With PET-MAD-S 1.6 (machine-learned potential), we obtain for the (100) surface of ZrTa2WC4 (I-4m2) (4.5 Å slab) an E_surf of 1.54 J/m2.
With MACE-MPA-0 (machine-learned potential), we obtain for the (11-20) surface of HfTaVC2 (R3m) (6.2 Å slab) an E_surf of 2.31 J/m2.